Formula	Case	Theory	Remark	Result
Ru(0001) (clean surface)	surface Ru atom (bonded to 9 Ru, and to Cl of the adsorbate; level with the adsorbate-free surface's top heavy atom; one of 4 alike) beside intact adsorbed TaCl5, surface coverage 0.99 nm⁻²	r²SCAN on r²SCAN+rVV10 geometries	-	Bader effective charge of ruthenium in the ground state 0.05 e; atoms-in-molecules (AIM) charge on Ru with the core vacancy present and its charge counted -0.22 e; peak-to-peak variation of the initial-state ruthenium 3d5/2 shift among like atoms 0.05 eV
hydroxylated α-Al2O3(0001) surface with 15.3 bridging OH groups per nm²	band of the bend of CH bonded to two C (mixed with the C-C stretch of CH bonded to two C; bend of OH bonded to two Al and Hf; the 2nd highest in wavenumber of 7 such; one mode per cell) at the reacting site after the step O-H* + Hf(MeCp)2Me(OMe) → O-Hf(MeCp)2(OMe)* + CH4, cell covering 1.4 square nanometres	r²SCAN+rVV10	the product may have lower forms	fraction of the band's vibrational character from the assigned motion 49 %
interstitial O in amorphous In-Ga-Zn-O with an In:Ga:Zn atomic ratio of 2:1:2	site hosting a peroxide anion at net defect charge 0, cation–O distances 2.05 Å (Ga) and 2.24 Å (In) for one atom, 1.91 Å (Ga) and 2.21 Å (In) for the other	DD-PBE0	a learned potential made the glass; not checked against measurements, and a related check on crystals missed; a single hole may be bound too weakly; one site in one model	trap depth E_c − E_t (0/−) 0.84 eV; trap depth E_c − E_t (−/2−) 1.31 eV; trap level E_t − E_v (0/−) 2.38 eV; trap level E_t − E_v (−/2−) 1.92 eV
W(110) with one in four surface atoms substituted by Al	-	GGA-PBEsol	the added element's arrangement is assumed	work function 4.8 eV